Computed values

We ran DFT-r2SCAN on rhombohedral Fe6Sn in R-3m and found that its magnetic moment per atom is 2.24 μB/atom. When trigonal ZrNbMn3Zn in P-3m1 is calculated with DFT-r2SCAN, the magnetic moment per atom is 0.00 μB/atom. We ran DFT-r2SCAN on Zr2Ta2Mn3 in P3m1 and found that its magnetic moment per atom is 0.35 μB/atom. When orthorhombic Zn4TiO5 in Cmc21 is calculated with r²SCAN+U, the magnetic moment per atom is 0.00 μB/atom. When orthorhombic Cu2MgSiTe4 in Pmn21 is calculated with r²SCAN+rVV10, the magnetic moment per atom is 0.00 μB/atom. We ran DFT-r2SCAN on orthorhombic CsNiO2 in Cmce and found that its magnetic moment per atom is 0.00 μB/atom. We ran r²SCAN+U on monoclinic Zn2FeScO5 in P2/m and found that its magnetic moment per atom is 0.00 μB/atom. When triclinic Cu2RuO5 in P-1 is calculated with DFT-r2SCAN, the magnetic moment per atom is 0.00 μB/atom.